ZrPt2In (space group P4/mmm) by r2SCAN => calculated band gap 0.00 eV
C6H6In2F2Se4 (space group P-1), at 1 GPa by r2SCAN+D4 (remark: doubtful) => hole mass (harmonic mean over directions) 2.540 m_e
bismuth niobate (space group #36) by r2SCAN (remark: doubtful: the result may have an error that comes from the set-up or the analysis) => mean electron mass 0.90 electron masses
copper aluminum ditelluride (space group #122), -2.25% uniaxial strain along [001] by HSE06 => volume 27.5 Å³ per atom
PdNi2InSb (space group P3m1) by r2SCAN+rVV10 => energy of formation -0.26 eV per atom
CrNi2Al (space group #221) by MS-PBEl (remark: not the ground state) => density of states within about 0.4 eV of the Fermi level 0.785 states/eV per atom, spin polarisation near the Fermi level 10.31 %, largest spin moment on one atom 2.545 μB
Fe4Al (space group #87) by PET-OMat-S (machine-learned potential) => volume 12.0 Å³ per atom
SrMg6Al2 (space group #123) by r2SCAN => energy of formation -0.08 eV per atom
CdGeS2 (space group #123) by PBEsol => energy of formation -0.40 eV per atom
Al2B2P3N (space group #156) by OFR2 => energy of formation -0.53 eV per atom
ordered Mg0.5Cd0.5S0.5Te0.5 (space group #38) by r2SCAN (remark: doubtful: it relaxed to a cell whose proportions differ from the given one's by over 8%) => energy of formation -0.84 eV per atom
C2H6N10S2 (space group #2), at 3 GPa by r2SCAN+D3(BJ)-ATM => volume 9.4 Å³ per atom
ordered In0.125Ga0.625Al0.25As (space group #5), at 3 GPa by HSE06 => mean electron mass 0.11 electron masses
Sr2ZrIrO6 (space group #12) by AM05 => density of states within about 0.2 eV of the Fermi level 0.508 states/eV per atom, spin polarisation near the Fermi level -24.95 %, largest spin moment on one atom 0.420 μB
Cd2ZnS2Te (space group #156), -1.5% uniaxial strain along [1-100] by Stillinger-Weber (force field) => volume 25.6 Å³ per atom
MnAs2O6 (space group #162) by LDA (remark: doubtful: it includes the strain energy of another functional's geometry) => energy of formation -1.42 eV per atom
Hg3HfSe2Br6 (space group #14) by PET-MAD-S 1.6 (machine-learned potential) => elastic Debye temperature 127.3 K
Cd3SiS2F6 (space group #164) by GLLB-SC => mean electron mass 0.50 electron masses
Hf3Zr3RuSb2 (space group #189) by PET-MAD-S 1.6 (machine-learned potential) => elastic constant C44 67.16 GPa, Poisson's ratio (Hill average) 0.304, longitudinal speed of sound in a polycrystal 4.243 km/s, transverse speed of sound in a polycrystal 2.250 km/s, elastic Debye temperature 269.6 K
Mn3Au4In (space group I4/mmm) by r2SCAN (remark: not the ground state) => calculated band gap 0.00 eV
ordered Sr3Mo0.5W1.5O9 (space group #146) by PBEsol => energy of formation -2.70 eV per atom
TiTaNiCu2 (space group #129), -2.4% biaxial strain in the (110) plane by r2SCAN => calculated band gap 0.00 eV
Pb3Mg2S5 (space group #139) by HSE06 => energy of formation -0.88 eV per atom
BaScAlO4 (space group #74) by HSE06 => energy of formation -3.04 eV per atom